Simulation summary

DFT (r2SCAN) run on orthorhombic Sr₂Lu₂AgAuS₆ (space group Amm2, #38) finished: hole conductivity effective mass (directional harmonic mean) = 0.656 mₑ, ω_max(Γ) of the simulation cell = 316.9 cm^-1, mixing energy relative to SrLuAuS₃ and SrLuAgS₃ in the Cmcm structure = -0.786 meV per atom
OFR2 run on cubic MgZn₃S₄ (space group P4̄3m, #215), under biaxial strain of -3% in the (001) plane finished: E_strain = 9.963 meV per atom, average in-plane stress (tensile positive) = -2.714 GPa